Task: estimate the hybrid DFT (HSE06) result for a near-interface O vacancy in HfO₂/SiO₂/strained Si₀.₅Ge₀.₅(001) (in-plane lattice constant of Si) (0.3 Å into the Si0.5Ge0.5 from interface 1, the upper (001) face of Si0.5Ge0.5 against SiO2, total charge 0, reaction: Si-Si + H2O → Si-OH + H-Si) (remark: one path at one site in one model; not checked against measurements).
Answer: energy of the transition state relative to the neutral site alone and H2O in the gas 1.85 eV and energy of the final state relative to the neutral site alone and H2O in the gas 0.23 eV

Q: What does r²SCAN+rVV10 give for an O vacancy near the interface of SiO₂ on Si₀.₅Ge₀.₅(001) strained to Si (0.9 Å into the Si0.5Ge0.5 from interface 1, total charge 0, reaction: Si-Si + H2O → Si-OH + H-Si) (remark: one path at one site in one model; the bonds that change differ from those named; not checked against measurements)?
A: The energy of the transition state relative to the neutral site alone and H2O in the gas is 0.00 eV and the energy of the final state relative to the neutral site alone and H2O in the gas is -1.49 eV.